## Sr6PS4 [Cmcm]
r2SCAN+rVV10 results
E_f: -2.05 eV per atom

## Fe2Ti3Nb(PO4)6 [P1]
r2SCAN+U results
E_f: -2.64 eV per atom

## HfZrTiAl [I-4m2]
r²SCAN results
E_f: -0.23 eV per atom

## K6(SeO5)(SeO4) [P41212]
r²SCAN results
E_f: -1.50 eV per atom

## Pt3CuAl [Cmcm]
r²SCAN results
E_f: -0.63 eV per atom

## KHg(CN)2I [Cmcm]
r2SCAN+rVV10 results
E_f: -0.13 eV per atom

## KFeNp2S4 [Cmcm]
r²SCAN results
E_f: -1.69 eV per atom

## K3SnSb3 [Cm]
r2SCAN+rVV10 results
E_f: -0.49 eV per atom

## Cu2Au8Ge [Immm]
r²SCAN results
E_f: 0.06 eV per atom

## Na3MoBr8 [C222]
r2SCAN+U+rVV10 results
E_f: -1.07 eV per atom

## Ta14NbSn [Cmmm]
r²SCAN results
E_f: -0.02 eV per atom

## MoC4O4F6 [P-1]
r2SCAN+U+rVV10 results
E_f: -1.54 eV per atom